K2LaPaSe4 in P2/m
functional: r²SCAN+rVV10
magnitude of the spin contribution to the protactinium magnetic moment in the presence of SOC: 1.28 Bohr magnetons
total spin magnetization with SOC: 1.90 μB per formula unit

Y2UN3 in Immm, orthorhombic
functional: r²SCAN
magnitude of the spin contribution to the uranium magnetic moment in the presence of SOC: 1.34 Bohr magnetons

CsHgPu2Cl8 in P2/m, monoclinic
functional: r²SCAN+rVV10
magnitude of the spin contribution to the plutonium magnetic moment in the presence of SOC: 4.08 Bohr magnetons

TlPbNpBr6 in Cc
functional: r²SCAN+rVV10
magnitude of the spin contribution to the neptunium magnetic moment in the presence of SOC: 3.63 Bohr magnetons

CePa4O10 in I4/mmm
functional: r²SCAN
magnitude of the spin contribution to the cerium magnetic moment in the presence of SOC: 0.82 Bohr magnetons
magnitude of the spin contribution to the protactinium magnetic moment in the presence of SOC: 0.01 Bohr magnetons

Ti5FeIr6 in Immm
functional: r²SCAN
magnitude of the spin contribution to the iron magnetic moment in the presence of SOC: 2.94 Bohr magnetons
total spin magnetization with SOC: 1.95 μB per formula unit

CaCuPu2O8 in Cmmm, orthorhombic
functional: r²SCAN+U
magnitude of the spin contribution to the copper magnetic moment in the presence of SOC: 0.63 Bohr magnetons
magnitude of the spin contribution to the plutonium magnetic moment in the presence of SOC: 1.76 Bohr magnetons

ScTaSn in P4/nmm, tetragonal
functional: r²SCAN
magnitude of the spin contribution to the scandium magnetic moment in the presence of SOC: 0.19 Bohr magnetons
total spin magnetization with SOC: 0.43 μB per formula unit

UGeTe4 in Cmc21
functional: r²SCAN+rVV10
magnitude of the spin contribution to the uranium magnetic moment in the presence of SOC: 1.97 Bohr magnetons

NaIrIO6 in P312, trigonal
functional: r²SCAN
magnitude of the spin contribution to the iridium magnetic moment in the presence of SOC: 0.40 Bohr magnetons

TlCrBrCl2 in P4/mmm, tetragonal
functional: r²SCAN+U+rVV10
magnitude of the spin contribution to the chromium magnetic moment in the presence of SOC: 3.54 Bohr magnetons
total spin magnetization with SOC: 4.00 μB per formula unit

CrFe3Ir12 in P4/mmm, tetragonal
functional: r²SCAN
magnitude of the spin contribution to the chromium magnetic moment in the presence of SOC: 2.19 Bohr magnetons
magnitude of the spin contribution to the iron magnetic moment in the presence of SOC: 3.19 Bohr magnetons
total spin magnetization with SOC: 2.44 μB per formula unit

K2NiNp3O12 in C2/m
functional: r²SCAN
magnitude of the spin contribution to the nickel magnetic moment in the presence of SOC: 1.58 Bohr magnetons
total spin magnetization with SOC: 2.95 μB per formula unit

U2NpZrN4 in P2/m
functional: r²SCAN
magnitude of the spin contribution to the neptunium magnetic moment in the presence of SOC: 2.62 Bohr magnetons

NiFeTe2 in P-4m2, tetragonal
functional: r²SCAN+rVV10
magnitude of the spin contribution to the nickel magnetic moment in the presence of SOC: 0.00 Bohr magnetons
magnitude of the spin contribution to the iron magnetic moment in the presence of SOC: 3.03 Bohr magnetons
total spin magnetization with SOC: 0.00 μB per formula unit

Ba3PuZr2O9 in P-3m1
functional: r²SCAN
magnitude of the spin contribution to the plutonium magnetic moment in the presence of SOC: 3.35 Bohr magnetons

RbAgPaTe3 in Cmcm, orthorhombic
functional: r²SCAN+rVV10
magnitude of the spin contribution to the protactinium magnetic moment in the presence of SOC: 0.99 Bohr magnetons

Fe2Co2NiIrAl2 in P-4m2, tetragonal
functional: r²SCAN
magnitude of the spin contribution to the iron magnetic moment in the presence of SOC: 3.18 Bohr magnetons
magnitude of the spin contribution to the cobalt magnetic moment in the presence of SOC: 1.70 Bohr magnetons
magnitude of the spin contribution to the nickel magnetic moment in the presence of SOC: 0.72 Bohr magnetons
magnitude of the spin contribution to the iridium magnetic moment in the presence of SOC: 0.49 Bohr magnetons
total spin magnetization with SOC: 10.50 μB per formula unit

Cr3Rh2Ir3 in Immm, orthorhombic
functional: r²SCAN
magnitude of the spin contribution to the rhodium magnetic moment in the presence of SOC: 0.31 Bohr magnetons
total spin magnetization with SOC: 2.10 μB per formula unit

K3WF8 in Cmc2_1, orthorhombic
functional: r²SCAN+U
magnitude of the spin contribution to the tungsten magnetic moment in the presence of SOC: 0.48 Bohr magnetons
total spin magnetization with SOC: 0.99 μB per formula unit

Ca2RuOsO6 in P2_1/m, monoclinic
functional: r²SCAN
magnitude of the spin contribution to the ruthenium magnetic moment in the presence of SOC: 0.88 Bohr magnetons
magnitude of the spin contribution to the osmium magnetic moment in the presence of SOC: 1.11 Bohr magnetons
magnitude of the spin contribution to the oxygen magnetic moment in the presence of SOC: 0.15 Bohr magnetons
total spin magnetization with SOC: 3.87 μB per formula unit

CaPb2IrO6 in P21/c
functional: r²SCAN
magnitude of the spin contribution to the iridium magnetic moment in the presence of SOC: 0.84 Bohr magnetons

Cs4CuSb2Cl12 in C2/m, monoclinic
functional: r²SCAN+rVV10
magnitude of the spin contribution to the copper magnetic moment in the presence of SOC: 0.42 Bohr magnetons

URhGeO in P4/nmm
functional: r²SCAN
magnitude of the spin contribution to the uranium magnetic moment in the presence of SOC: 1.88 Bohr magnetons
total spin magnetization with SOC: 2.40 μB per formula unit

CaGdCuTe3 in Cmcm, orthorhombic
functional: r²SCAN+rVV10
magnitude of the spin contribution to the gadolinium magnetic moment in the presence of SOC: 7.00 Bohr magnetons

Rb3Na2NpF9 in P-3m1, trigonal
functional: r²SCAN+U
magnitude of the spin contribution to the neptunium magnetic moment in the presence of SOC: 2.45 Bohr magnetons
total spin magnetization with SOC: 2.87 μB per formula unit

MnAlPaO5 in C2/c, monoclinic
functional: r²SCAN+U
magnitude of the spin contribution to the manganese magnetic moment in the presence of SOC: 3.91 Bohr magnetons

NiHf4S8 in C2/m, monoclinic
functional: r²SCAN
magnitude of the spin contribution to the nickel magnetic moment in the presence of SOC: 0.71 Bohr magnetons

Hf2TiFe2Pd2As4 in Pm, monoclinic
functional: r²SCAN
magnitude of the spin contribution to the titanium magnetic moment in the presence of SOC: 0.24 Bohr magnetons
magnitude of the spin contribution to the iron magnetic moment in the presence of SOC: 2.47 Bohr magnetons
total spin magnetization with SOC: 4.11 μB per formula unit

NiIrZnGa in F-43m, cubic
functional: r²SCAN
magnitude of the spin contribution to the nickel magnetic moment in the presence of SOC: 0.22 Bohr magnetons
total spin magnetization with SOC: 0.25 μB per formula unit

K2InPuBr6 in P2_1/c, monoclinic
functional: r²SCAN+U
magnitude of the spin contribution to the plutonium magnetic moment in the presence of SOC: 4.64 Bohr magnetons
total spin magnetization with SOC: 4.85 μB per formula unit

BaCaMnTe3 in Cmcm
functional: r²SCAN+rVV10
magnitude of the spin contribution to the manganese magnetic moment in the presence of SOC: 4.28 Bohr magnetons